We ran r2SCAN on the (310) surface of Cr5B3 [I4/mcm] (no spin) and found that its surface energy per unit area is 3.86 J m-2. When the (010) Fe1 Li1 O4 P1 surface [Pnma, no. 62] is calculated with r2SCAN, the surface energy per unit area is 0.78 J m-2. When the (210) surface of Be2GeSiN4 [Pc] is calculated with r2SCAN, the surface energy per unit area is 2.30 J m-2. We ran r2SCAN on the (213) surface of Pt6GeSi [I-42m] and found that its surface energy per unit area is 1.56 J m-2. We ran r2SCAN on the (0001) Fe1 Ge3 Mn4 surface [P-31m, no. 162] (a different cut) and found that its surface energy per unit area is 1.29 J m-2. We ran r2SCAN on the (11-1) surface of Sr3LuHfO5N [Cc] and found that its surface energy per unit area is 0.90 J m-2. When the (321) Be4 Cu3 Pt1 surface [Im-3m, no. 229] is calculated with r2SCAN, the surface energy per unit area is 1.94 J m-2. When the (001) surface of SrCaCu2Al [Imm2] is calculated with r2SCAN, the surface energy per unit area is 0.67 J m-2. We ran r2SCAN on the (10-12) Al3 Lu2 Os1 surface [P6_3/mmc, no. 194] and found that its surface energy per unit area is 1.57 J m-2. We ran r2SCAN on the (010) Au3 Ba2 Cs1 surface [Cmcm, no. 63] and found that its surface energy per unit area is 0.08 J m-2. We ran r2SCAN on the (01-13) surface of Sr5Ta4O15 [P-3m1] and found that its surface energy per unit area is 1.04 J m-2. We ran r2SCAN on the (101) Fe1 Ir4 surface [I4/m, no. 87] and found that its surface energy per unit area is 2.87 J m-2.